Calculated properties

With DFT (r2SCAN), we obtain for CaHfCu$_4$Al$_2$ (space group #187) a field gradient Vzz (Ca) of -0.54 ×10²¹ V/m², a field gradient's asymmetry (Ca) of 0.00, a quadrupole coupling size (Ca) of 0.536 MHz, a highest NQR line (Ca) of 0.115 MHz, a field gradient Vzz (Hf) of -12.5 ×10²¹ V/m² and a field gradient's asymmetry (Hf) of 0.00.

Calculations on RbAsF$_4$ (space group #4) with DFT (r2SCAN) yield an electron density of states mass of 4.8 m_e, an effective density of conduction states at 300 K of 2.6e+20 per cm³, a distance to the next conduction band of 0.10 eV, a hole mass of 15 m_e, a hole density of states mass of 26 m_e and an effective density of valence states at 300 K of 3.2e+21 per cm³.

Calculations on MnVSe$_4$ (space group #10) with r²SCAN+rVV10 yield a site moments (Mn) of 3.29 μB and a site moments (V) of 1.42 μB.

With DFT (r2SCAN), we obtain for UIrGa$_5$ (space group #123) a unscreened plasma energy of free electrons of 1.57 eV, a least unscreened plasma energy over polarisations of 1.06 eV, a lowest plasmon of 14.80 eV, a sunlight absorbed by an opaque piece of 45 %, a daylight through a 10 nm film of 24 % and a width of hyperbolic range of 0.00 eV.

Calculations on AgSbSCl$_2$ (space group #63) with r²SCAN+rVV10 yield a hole mass (along b) of 0.79 m_e, a hole mass (along c) of 0.99 m_e and a hole mass (along a) of 3.2 m_e.

Calculations on NbWMo$_{14}$ (space group #123) with DFT (r2SCAN) yield a nearest neighbours (Mo–Mo) of 2.72 Å, a nearest neighbours (W–Mo) of 2.73 Å and a nearest neighbours (Nb–Mo) of 2.75 Å.

Calculations on Be$_2$(BO$_3$)Br (space group #167) with r²SCAN + SOC yield a valence spin splitting of 0.00 meV, a valence spin splitting coefficient α of 0.00 eV Å, a conduction spin splitting of 0.00 meV and a conduction spin splitting coefficient α of 0.00 eV Å.

Calculations on RbBeMnS3 (space group Cmcm) with DFT (r2SCAN) yield a hole mass (along c) of 0.63 m_e and a hole mass (along a) of 1.5 m_e.

With r²SCAN+U, we obtain for Na$_4$ZnCr$_3$O$_8$ (space group #166) a mean Bader charge (Na) of 0.86 e, a mean Bader charge (Zn) of 1.34 e, a mean Bader charge (Cr) of 1.89 e and a mean Bader charge (O) of -1.31 e.

With DFT (r2SCAN), we obtain for CuIn (space group #63) a states at the Fermi level of 0.31 per eV per atom.

With DFT (r2SCAN), we obtain for Zr$_2$BC (space group #63) an electrons per atom (filled shells, Zr 4d) of 2.8, an electrons per atom (filled shells, B 2p) of 2.5, a band centre from the Fermi level (filled shells, B 2p) of -3.08 eV, an electrons per atom (filled shells, C 2p) of 3.3 and a band centre from the Fermi level (filled shells, C 2p) of -2.73 eV.

With r²SCAN+U+rVV10, we obtain for Na$_5$VCl$_8$ (space group #65) a calculated least direct gap of 1.65 eV.

Calculations on LaBiZnFeO$_6$ (space group #7) with r²SCAN+U yield an electron effective mass of 2.50 m_e.

Calculations on Sc$_2$Pt$_6$Al$_{15}$ (space group #63) with DFT (r2SCAN) yield a states at the Fermi level of 0.30 per eV per atom.

Calculations on Cs$_3$AcNp$_2$Te$_6$ (space group #12) with r²SCAN+rVV10 yield a magnetic moment of 0.7 μB/atom.

With r²SCAN+rVV10, we obtain for BaAuGeTe$_3$ (space group #11) a mean Bader basin volume (Ba) of 28.2 Å³, a mean Bader basin volume (Au) of 23.0 Å³, a mean Bader basin volume (Ge) of 18.9 Å³ and a mean Bader basin volume (Te) of 38.8 Å³.

Calculations on Au2K3RbSb2 (space group Pm) with r²SCAN+rVV10 yield an electron density of states mass of 0.43 m_e, an effective density of conduction states at 300 K of 7.1e+18 per cm³, a distance to the next conduction band of 0.58 eV, a hole mass of 1.9 m_e, a hole density of states mass of 2.1 m_e and an effective density of valence states at 300 K of 7.6e+19 per cm³.

Calculations on CuAu$_4$Zn$_7$ (space group #2) with DFT (r2SCAN) yield a states at the Fermi level of 0.22 per eV per atom.

With DFT (r2SCAN), we obtain for ScPdAl (space group P-62m) a volume of 17 Å³/atom.

Calculations on Y$_3$NbPd$_{12}$ (space group #123) with DFT (r2SCAN) yield an absorption of a small sphere in water (400 to 700 nm) of 8.8 μm²/μm³ and an absorption of a small sphere in water (700 to 1350 nm) of 3.1 μm²/μm³.

Calculations on Ca$_5$PtAu$_4$ (space group #123) with DFT (r2SCAN) yield a states at the Fermi level of 0.54 per eV per atom.

Calculations on Mg$_2$AgZn (space group #47) with DFT (r2SCAN) yield a states at the Fermi level per eV per atom of its element (Ag 4d) of 0.024 and a states at the Fermi level per eV per atom of its element (Zn 3d) of 0.004.

Calculations on La$_4$RuSeS$_2$ (space group #10) with r²SCAN+rVV10 yield a states at the Fermi level per eV per atom of its element (La 5d) of 0.99, a states at the Fermi level per eV per atom of its element (La 4f) of 0.11, a states at the Fermi level per eV per atom of its element (Ru 4d) of 0.37, a states at the Fermi level per eV per atom of its element (Se 4p) of 0.070 and a states at the Fermi level per eV per atom of its element (S 3p) of 0.067.

With DFT (r2SCAN), we obtain for K$_2$Cu$_3$PdF$_{12}$ (space group #5) an electron density of states mass of 8.4 m_e, an effective density of conduction states at 300 K of 6.2e+20 per cm³, a distance to the next conduction band of its spin of 0.01 eV, a hole mass of 35 m_e, a hole density of states mass of 13 m_e and an effective density of valence states at 300 K of 1.2e+21 per cm³.